We ran GFN1-xTB (tight binding) on Ti4C3N [#166] (+0.75% (0001) biaxial strain) and found that its strain energy is 1.712 meV atom⁻¹ and its average in-plane stress (tensile positive) is 3.488 GPa.

When GaAlAsSb [R3m] (+2% uniaxial strain along [0001], other dimensions held) is calculated with PET-OMat-S (machine-learned potential), the strain energy is 3.644 meV atom⁻¹ and the axial stress under uniaxial loading (tensile positive) is 2.117 GPa.

We ran PET-OMAD-S (machine-learned potential) on indium antimonide [#71] (-1.5% (100) biaxial strain) and found that its strain energy is 3.481 meV atom⁻¹ and its average in-plane stress (tensile positive) is -1.416 GPa.

We ran rev-vdW-DF2 on Ge3Br2I4 [#164] (+1% (0001) biaxial strain) and found that its strain energy is 0.911 meV atom⁻¹ and its average in-plane stress (tensile positive) is 0.451 GPa.

When Os2P2NCl [#7] (-1.5% uniaxial strain parallel to [010]) is calculated with SevenNet-l3i5 (machine-learned potential), the strain energy is 1.795 meV atom⁻¹ and the axial stress under uniaxial loading (tensile positive) is -2.084 GPa.

When MgCd2Te3 (magnesium cadmium telluride) [#156] (+2% biaxial strain parallel to (0001), zero out-of-plane strain) is calculated with PET-OMat-S+D3(BJ) (machine-learned potential), the strain energy is 7.196 meV atom⁻¹ and the average in-plane stress (tensile positive) is 1.649 GPa.

When BST50 [#160] (+1.5% (0001) biaxial strain) is calculated with rigid-ion Morse (force field) (remark: doubtful), the strain energy is 6.375 meV atom⁻¹ and the average in-plane stress (tensile positive) is 5.316 GPa.

When Ga2PAs [#115] (+1% biaxial strain parallel to (100), zero out-of-plane strain) is calculated with DFT-r2SCAN, the strain energy is 2.609 meV atom⁻¹ and the average in-plane stress (tensile positive) is 1.905 GPa.

We ran Tersoff (force field) on GeSi4 [#160] (+1.5% (0001) biaxial strain) and found that its strain energy is 5.881 meV atom⁻¹ and its average in-plane stress (tensile positive) is 3.002 GPa.

We ran SevenNet-l3i5 (machine-learned potential) on GeSc2SeTe3 [#44] (-3.6% (001) biaxial strain) and found that its strain energy is 27.36 meV atom⁻¹ and its average in-plane stress (tensile positive) is -4.441 GPa.

When Pb2ZrTiO6 [P4mm] (+1% biaxial strain in the (001) plane) is calculated with PET-OMAD-S (machine-learned potential), the strain energy is 1.480 meV atom⁻¹ and the average in-plane stress (tensile positive) is 1.795 GPa.

When Mg2TiGeO6 [#146] (-2.4% biaxial strain parallel to (10-10), zero out-of-plane strain) is calculated with rigid-ion Morse (force field), the strain energy is 16.08 meV atom⁻¹ and the average in-plane stress (tensile positive) is -11.12 GPa.

We ran DFT-r2SCAN on HfZr2TiO8 (hafnium zirconium titanium oxide) [#121] (-2% (110) biaxial strain) and found that its strain energy is 4.473 meV atom⁻¹ and its average in-plane stress (tensile positive) is -3.705 GPa.

We ran MACE-MPA-0 (machine-learned potential) on BaCoFeAs2 (barium cobalt iron arsenide) [#119] (-2% (001) biaxial strain) and found that its strain energy is 4.128 meV atom⁻¹ and its average in-plane stress (tensile positive) is -1.763 GPa.

When SiGe [P-3m1] (+1.6% biaxial strain in the (11-20) plane) is calculated with BLYP, the strain energy is 5.022 meV atom⁻¹ and the average in-plane stress (tensile positive) is 2.174 GPa.

We ran MACE-MPA-0 (machine-learned potential) on WMoIrPt intermetallic [#25] (-2% uniaxial strain parallel to [001]) and found that its strain energy is 9.486 meV atom⁻¹ and its axial stress under uniaxial loading (tensile positive) is -10.22 GPa.

We ran MACE-MPA-0 (machine-learned potential) on Fe2Co2PdNi3 intermetallic [#25] (+2% (001) biaxial strain) and found that its strain energy is 6.436 meV atom⁻¹ and its average in-plane stress (tensile positive) is 3.997 GPa.

When Li4NiHg2Sn intermetallic [#160] (+0.8% uniaxial strain parallel to [0001]) is calculated with PET-OMat-S (machine-learned potential), the strain energy is 0.225 meV atom⁻¹ and the axial stress under uniaxial loading (tensile positive) is 0.542 GPa.

We ran PET-MAD-S 1.6 (machine-learned potential) on HfTaAlC (hafnium tantalum aluminum carbide) [#164] (+2.4% strain along [0001], no Poisson relaxation) and found that its strain energy is 6.239 meV atom⁻¹ and its axial stress under uniaxial loading (tensile positive) is 4.892 GPa.

We ran AM05 on HfZr3O8 (hafnium zirconium oxide) [#115] (+0.75% (100) biaxial strain) and found that its strain energy is 1.097 meV atom⁻¹ and its average in-plane stress (tensile positive) is 2.084 GPa.

When GeSi3 [#156] (+2% (10-10) biaxial strain) is calculated with PET-OMat-S (machine-learned potential), the strain energy is 9.073 meV atom⁻¹ and the average in-plane stress (tensile positive) is 3.399 GPa.

When Si7Ge [#215] (+2.4% biaxial strain parallel to (001), zero out-of-plane strain) is calculated with PET-MAD-S 1.6 (machine-learned potential), the strain energy is 13.78 meV atom⁻¹ and the average in-plane stress (tensile positive) is 4.270 GPa.

When KNiP3O9 [#146] (+0.75% (11-20) biaxial strain) is calculated with CHGNet 0.3.0 (machine-learned potential), the strain energy is 0.248 meV atom⁻¹ and the average in-plane stress (tensile positive) is 0.347 GPa.

When SnGe2N4 [Imma] (+2% biaxial strain in the (001) plane, other dimensions held) is calculated with PET-OMAD-S (machine-learned potential), the strain energy is 11.78 meV atom⁻¹ and the average in-plane stress (tensile positive) is 8.315 GPa.

When cubic barium zirconate [#221] (+1% strain along [111], no Poisson relaxation) is calculated with DFT-PBE, the strain energy is 1.077 meV atom⁻¹ and the axial stress under uniaxial loading (tensile positive) is 2.566 GPa.

We ran PET-MAD-S 1.6 (machine-learned potential) on Ag5CuSn2 intermetallic [#6] (+1.6% (001) biaxial strain) and found that its strain energy is 2.343 meV atom⁻¹ and its average in-plane stress (tensile positive) is 1.316 GPa.

When zirconia [#137] ([001], [100] shear strain component = +4.5%) is calculated with AM05, the strain energy is 1.635 meV atom⁻¹ and the stress in shear is 0.982 GPa.

We ran DFT-PBEsol on cubic CsPbF3 [Pm-3m] (+0.5% uniaxial strain along [001]) and found that its strain energy is 0.012 meV atom⁻¹ and its axial stress under uniaxial loading (tensile positive) is 0.421 GPa.

We ran CHGNet 0.3.0 (machine-learned potential) on Ni3AgAl4 intermetallic [#65] (-0.75% (001) biaxial strain) and found that its strain energy is 0.576 meV atom⁻¹ and its average in-plane stress (tensile positive) is -0.806 GPa.

When Ni4GeSi3 [P21] (-1.5% biaxial strain in the (001) plane) is calculated with CHGNet 0.3.0 (machine-learned potential), the strain energy is 1.389 meV atom⁻¹ and the average in-plane stress (tensile positive) is -1.258 GPa.

We ran PET-OMAD-S (machine-learned potential) on Ni3Cu3Sn2 intermetallic [#6] ([010], [001] shear strain component = +4.5%) and found that its strain energy is 4.573 meV atom⁻¹ and its stress in shear is 2.407 GPa.

We ran MACE-MPA-0 (machine-learned potential) on Ag3Cu3Sn2 [Pm] (-2% biaxial strain in the (100) plane) and found that its strain energy is 3.713 meV atom⁻¹ and its average in-plane stress (tensile positive) is -1.714 GPa.